Simulation summary

With r2SCAN, we obtain for the (101) face of TiSb$_{2}$ (space group I4/mcm, tetragonal) (t$_{film}$ = 8.8 Å) (remark: doubtful: it includes the strain energy of another functional's geometry) a surface energy of 0.93 J/m². With PBE, we obtain for the (110) face of Pb$_{5}$SeTe$_{4}$ (space group I4/mmm, tetragonal) (t$_{film}$ = 9.6 Å) (remark: doubtful: it includes the strain energy of another functional's geometry) a surface energy of 0.16 J/m². With PBEsol, we obtain for the (11-20) face of TiNbCN (space group P3m1, trigonal) (t$_{film}$ = 4.4 Å) a surface energy of 2.72 J/m². Calculations on the (100) face of MgZn$_{4}$S$_{5}$ (space group I-4, tetragonal) (t$_{film}$ = 4.3 Å) with PBE (remark: doubtful: it includes the strain energy of another functional's geometry) yield a surface energy of 0.69 J/m². With PBE, we obtain for the (11-20) face of La$_{3}$ScGe$_{3}$ (space group P-6m2, hexagonal) (t$_{film}$ = 7.0 Å) a surface energy of 0.99 J/m². Calculations on the (11-20) face of Pb$_{2}$SeTe (space group R-3m, rhombohedral) (t$_{film}$ = 4.4 Å) with LDA yield a surface energy of 0.34 J/m². Calculations on the (010) face of h-TiAl$_{2}$ (t$_{film}$ = 6.0 Å) with PBEsol yield a surface energy of 1.75 J/m². Calculations on the (111) face of fluorite-type CoSi$_{2}$ (space group Fm-3m, cubic) (t$_{film}$ = 12.3 Å) with RPBE (remark: doubtful: it includes the strain energy of another functional's geometry) yield a surface energy of 1.34 J/m². Calculations on the (100) face of Si$_{3}$C$_{2}$Ge (space group Imm2, orthorhombic) (t$_{film}$ = 9.6 Å) with LDA (remark: doubtful: it includes the strain energy of another functional's geometry) yield a surface energy of 1.62 J/m². Calculations on the (010) face of HfNbN$_{2}$ (space group C2/m, monoclinic) (t$_{film}$ = 4.6 Å) with r2SCAN (remark: doubtful: it includes the strain energy of another functional's geometry) yield a surface energy of 2.58 J/m². With LDA, we obtain for the (10-10) surface of Zn2SSe (space group P63mc) (16.8 Å film) (remark: doubtful: it includes the strain energy of another functional's geometry) a surface energy of 0.61 J/m². With PBE, we obtain for the (010) face of Ge$_{2}$BiSbTe$_{5}$ (space group Cm, monoclinic) (t$_{film}$ = 12.1 Å) (remark: doubtful: it includes the strain energy of another functional's geometry) a surface energy of 0.10 J/m². Calculations on the (100) surface of Cu3Al4 (space group C2/m) (8.8 Å film) with EAM (force field) yield a surface energy of 1.22 J/m². With PBEsol, we obtain for the (010) surface of cotunnite-type CaH2 (space group Pnma) (3.6 Å film) (remark: doubtful: it includes the strain energy of another functional's geometry) a surface energy of 0.63 J/m². Calculations on the (101) face of defect stannite ZnGa$_{2}$S$_{4}$ (t$_{film}$ = 4.6 Å) with PBE+D3(BJ) (remark: doubtful: it includes the strain energy of another functional's geometry) yield a surface energy of 0.81 J/m². Calculations on the (110) face of CsCl-type RuAl (t$_{film}$ = 4.2 Å) with PBE yield a surface energy of 2.37 J/m². Calculations on the (010) face of SnSiO$_{4}$ (space group Cmmm, orthorhombic) (t$_{film}$ = 12.9 Å) with PBEsol yield a surface energy of 1.24 J/m². Calculations on the (11-20) face of InY$_{2}$AlN$_{4}$ (space group P3m1, trigonal) (t$_{film}$ = 3.6 Å) with PET-OMat-S (machine-learned potential) yield a surface energy of 0.96 J/m². With PET-OMat-S+D3(BJ) (machine-learned potential), we obtain for the (11-20) face of hexagonal ZnTe (space group P6$_{3}$mc, hexagonal) (t$_{film}$ = 6.4 Å) a surface energy of 0.42 J/m². As measured, ZnTe (F-43m) has a surface energy of 0.56 J/m² ((110) face, fracture energy, fracture experiments). With PBEsol, we obtain for the (110) surface of CoNiAl2 (space group P4/mmm) (8.0 Å film) a surface energy of 2.05 J/m². Calculations on the (10-11) face of Sn$_{4}$As$_{3}$ (space group R-3m, rhombohedral) (t$_{film}$ = 3.5 Å) with PBEsol yield a surface energy of 0.65 J/m². Calculations on the (110) surface of NaLaO2 (space group I41/amd) (10.2 Å film) with PBE+D3 (remark: doubtful: it includes the strain energy of another functional's geometry) yield a surface energy of 1.50 J/m². Calculations on the (010) surface of NaAgH2F4 (space group C2/m) (8.8 Å film) with SCAN (remark: doubtful: it includes the strain energy of another functional's geometry) yield a surface energy of 0.28 J/m². With PET-MAD-S 1.6 (machine-learned potential), we obtain for the (0001) face of β-Si$_{3}$N$_{4}$ (space group P6$_{3}$/m, hexagonal) (t$_{film}$ = 5.9 Å) a surface energy of 2.89 J/m². In the lab, Si3N4 (phase not stated) shows a mean surface energy of 1.8 J/m² (powder, clean, not oxidised). With PBEsol, we obtain for the (001) face of NbW$_{2}$ (space group I4/mmm, tetragonal) (t$_{film}$ = 19.4 Å) (remark: doubtful: it includes the strain energy of another functional's geometry) a surface energy of 4.63 J/m². With r2SCAN, we obtain for the (111) face of fcc Al (t$_{film}$ = 9.3 Å) a surface energy of 0.95 J/m². In experiments on Al (Fm-3m), the mean surface energy is 1.08 J/m² (at the melting point). Calculations on the (110) surface of chalcopyrite BeSiAs2 (space group I-42d) (7.5 Å film) with PBEsol yield a surface energy of 1.00 J/m². Calculations on the (111) surface of MgIn3 (space group Pm-3m) (5.4 Å film) with PET-OMat-S (machine-learned potential) yield a surface energy of 0.38 J/m². With PET-OMat-S (machine-learned potential), we obtain for the (0001) face of rhombohedral In$_{2}$O$_{3}$ (t$_{film}$ = 7.3 Å) a surface energy of 0.99 J/m². Calculations on the (110) face of CsRbPtCl$_{6}$ (space group F-43m, cubic) (t$_{film}$ = 7.4 Å) with PBEsol (remark: doubtful: it includes the strain energy of another functional's geometry) yield a surface energy of 0.15 J/m². Calculations on the (11-20) face of CoAuAl$_{3}$ (space group P3m1, trigonal) (t$_{film}$ = 4.1 Å) with PET-OMat-S (machine-learned potential) yield a surface energy of 1.27 J/m². With PBEsol, we obtain for the (010) face of PdNiSi$_{2}$ (space group Pmn2$_{1}$, orthorhombic) (t$_{film}$ = 16.1 Å) a surface energy of 1.94 J/m².